Within vdW-DF2, a slab cut parallel to the (0001) plane of Co3Zn2Ge2 (about 13 Å thick (on the ordered crystal's own axes), with Cd for the outermost Zn) is found to have a N(E) within ~0.2 eV of E_F of 0.657 states/eV per atom. The (110) surface of tetragonal GeP in I4mm (10.0 Å film) was studied in DFT-r2SCAN, where its N(E) within ~0.2 eV of E_F equals 0.321 states/eV per atom. Within DFT-PBEsol, the (100) surface of BaPdAlSi2 in I-4m2 (6.4 Å film) is found to have a N(E) within ~0.2 eV of E_F of 0.563 states/eV per atom. Within DFT (LDA), tetragonal Ir2CoPt in P4mm, tetragonal is found to have a N(E) within ~0.2 eV of E_F of 1.151 states/eV per atom, an average Fermi velocity of 3.827 10⁵ m/s, a spin polarization around the Fermi energy of -15.10 % and a maximum spin magnetic moment on a single atom of 1.224 μB. Within DFT-PBEsol, the hexagonal BaTaSe3 (10-10) surface in P63/mmc, hexagonal (6.1 Å film) is found to have a N(E) within ~0.2 eV of E_F of 0.451 states/eV per atom. the hexagonal V4AlC2P (11-20) surface in P-6m2, hexagonal (4.4 Å film) was studied in DFT-HSE06, where its N(E) within ~0.2 eV of E_F equals 0.336 states/eV per atom. Within DFT-PBEsol, a slab cut parallel to the (111) plane of titanium trialuminide (about 9 Å thick, with Pt for the outermost Al) is found to have a N(E) within ~0.2 eV of E_F of 0.704 states/eV per atom. the orthorhombic Ta2MoN3 (1 1 0) surface in Pmc21, orthorhombic (8.2 Å film) was studied in DFT-r2SCAN, where its N(E) within ~0.2 eV of E_F equals 0.358 states/eV per atom. Within DFT-HSE06, monoclinic Zr3Ni2Si4 in C2/m, monoclinic is found to have a N(E) within ~0.2 eV of E_F of 0.273 states/eV per atom. Within HSE06+D3(BJ), a sheet of 1T'-WTe2 in P21/m (4 layers) is found to have a N(E) within ~0.2 eV of E_F of 0.095 states/eV per atom. Within DFT-r2SCAN, the tetragonal FePt4Pd (1 0 1) surface in P4/mmm, tetragonal (10.6 Å film) is found to have a N(E) within ~0.2 eV of E_F of 1.073 states/eV per atom, a spin polarization around the Fermi energy of -8.77 % and a maximum spin magnetic moment on a single atom of 3.386 μB. Within DFT-r2SCAN, the tetragonal CaNi4Si2 (0 0 1) surface in P42/mnm, tetragonal (7.2 Å film) is found to have a N(E) within ~0.2 eV of E_F of 0.582 states/eV per atom. the orthorhombic CaAuIn (1 0 0) surface in Pnma, orthorhombic (7.3 Å film) was studied in HSE12, where its N(E) within ~0.2 eV of E_F equals 0.438 states/eV per atom. Within HISS, cubic TaRuCoGa in F-43m, cubic is found to have a N(E) within ~0.2 eV of E_F of 0.232 states/eV per atom, a spin polarization around the Fermi energy of 100 % and a maximum spin magnetic moment on a single atom of 1.575 μB. tetragonal Ba5Ga in P4/mmm, tetragonal was studied in r2SCAN+SOC, where its N(E) within ~0.2 eV of E_F equals 1.406 states/eV per atom. Within HSE12s, the rhombohedral V2Pd2C (10-11) surface in R-3m, rhombohedral (9.8 Å film) is found to have a N(E) within ~0.2 eV of E_F of 0.579 states/eV per atom.